Calculated properties

ReAlSn (I4mm) was studied in DFT (PBEsol), where its theoretical smallest direct gap equals 0.795 eV. ordered Hf0.5Zr0.5Ni2 (F-43m) was studied in DFT-LDA (remark: doubtful: it includes the strain energy of another functional's geometry), where its E_f equals -0.48 eV per atom.